Simulation summary

## complex of scandium and an adjacent fourfold-coordinated vacancy in HfO2 with Δμ(O) set to −3 eV
VASP (PBEsol, Makov-Payne) results
remark: Fermi level 2 eV below the conduction edge
formation energy: 2.42 eV